DFT results

Experimentally, unstrained ZnTe (zincblende, F-43m) has a static permittivity of 10.1 (single crystal). At the r2SCAN level, ZnTe (zinc telluride) (F4̄3m, no. 216) (shear strain of +2.25% between the [001] and [110] directions) shows a total (electronic + ionic) dielectric constant of 11.